Compound	Space group	Theory	Lowest q = 0 optical phonon frequency ν_opt (minus sign if imaginary) [cm-1]
Ga2Sb4N3As3	Pmm2	DFT (r2SCAN)	-327.3